Simulation summary

- SiO₂(101) surface (α-cristobalite) bearing 4.9 OH/nm² as single silanols, reaction O-SiMe3* + AlMe2(OiPr) → O-AlMe(OiPr)* + SiMe4 (inhibitor's displacement; following O-H* + SiMe3(NMe2) → O-SiMe3* + HNMe2; the grafted Si is bonded to one O of the surface), 1.63 nm² simulation cell: r2SCAN+rVV10 d(Al–O) at the TS (bond formed) 1.80 Å, d(Si–C) at the TS (bond formed) 2.56 Å, transition-state interatomic distance of the Si–O bond broken in the reaction 2.26 Å, transition-state interatomic distance of the Al–C bond broken in the reaction 2.02 Å, lower bound on the imaginary frequency of the transition state 195 cm-1